Calculated properties

Within r2SCAN, the (010) face of Ta-Nb-W compound Ta2NbW3 in Cmmm (20.4 Å slab) is found to have a work function Φ of 4.77 eV. A thin (100)-oriented layer of V-Mo-Au compound V2MoAu (~9 Å thick, indexed on the ordered crystal's axes) was studied in r2SCAN (remark: doubtful: the cells may be in different spin or electronic states, so their differences needn't come from the stated change), where its work function Φ equals 4.02 eV. The (110) face of ordered LaSe0.8S0.2 in I4/mmm (9.0 Å slab) was studied in LDA, where its work function Φ equals 2.67 eV. Within WC, the (110) surface of CsCl-type CaHg in Pm-3m (15.8 Å film) is found to have a work function Φ of 3.22 eV. The (010) face of lanthanum bismuth nitride La7Bi3N2 in Cmmm (12.7 Å slab) was studied in HISS, where its work function Φ equals 2.49 eV. The (010) face of uranium cobalt germanide UCoGe in Pnma (6.5 Å slab) was studied in PBEsol, where its work function Φ equals 3.71 eV. The (10-10) surface of La2Pd6Al in P-3m1 (19.8 Å film) was studied in rMS-RPBEl, where its work function Φ equals 3.05 eV. Within HSE06, a thin (001)-oriented layer of Ti-W-Ru compound Ti5WRu6 (around 13 Å thick, {110} surface in the parent cubic setting, substitutional Al on the outermost Ru sites) (remark: doubtful: this k-mesh is coarse for a metal) is found to have a work function Φ of 4.58 eV. The (100) face of Ta-Pd compound Ta8Pd in I4/mmm (19.3 Å slab) was studied in PBEsol, where its work function Φ equals 4.07 eV. Within r2SCAN+SOC, the (11-20) surface of Sc2Pd3Sn2 in R3m (6.8 Å film) is found to have a work function Φ of 4.03 eV. Within PBEsol, a thin (10-10)-oriented layer of Sc-Rh-Ni-Sn compound Sc3RhNi2Sn3 (approximately 13 Å thick, indexed in the ordered unit cell, with Hf on the outermost Sc sites) is found to have a work function Φ of 4.23 eV. The (101) face of Sc-Cu-Al compound Sc3CuAl2 in P4/mmm (12.3 Å slab) was studied in r2SCAN, where its work function Φ equals 3.52 eV. The (001) surface of Rh2Pt3 in I4/mmm (9.7 Å film) was studied in AM05, where its work function Φ equals 5.37 eV. Within r2SCAN, the (10-10) face of ordered YPt2In0.5Ga0.5 in P-3m1 (3.8 Å slab) is found to have a work function Φ of 3.66 eV. Within r2SCAN+rVV10, the (110) face of Mg-Sc-Ni-Cu compound MgScNiCu in F-43m (8.8 Å slab) is found to have a work function Φ of 3.68 eV. The (110) face of lanthanum gold germanide La2AuGe in P4/mmm (10.3 Å slab) was studied in BEEF-vdW, where its work function Φ equals 3.54 eV. Within PBEsol, the (100) face of C2N3Ti3Zr2 in C2/m (13.5 Å slab) is found to have a work function Φ of 3.84 eV. The (110) surface of RhPt in I41/amd (5.4 Å film) was studied in PBEsol, where its work function Φ equals 5.16 eV. Within PBEsol, a thin (10-10)-oriented layer of Nb-Ir-Al compound Nb2IrAl3 (approximately 9 Å thick, indexed in the ordered unit cell, with Cu on the outermost Al sites) is found to have a work function Φ of 4.16 eV. The (11-20) face of calcium niobium boride CaNbB4 in P6/mmm (7.7 Å slab) was studied in PBEsol, where its work function Φ equals 3.60 eV. Within r2SCAN, the (11-20) face of calcium bismuth sulfide Ca2BiS in R-3m (4.0 Å slab) is found to have a work function Φ of 3.04 eV. The (10-10) face of barium iridium trioxide (BaIrO3) in P6_3mc (19.8 Å slab) was studied in r2SCAN, where its work function Φ equals 2.94 eV. The (100) surface of MgPd2As in Cmcm (8.3 Å film) was studied in r2SCAN, where its work function Φ equals 4.38 eV. Within PBEsol, the (001) face of Sr-Pd-In compound SrPdIn in Pnma (4.2 Å slab) is found to have a work function Φ of 2.57 eV.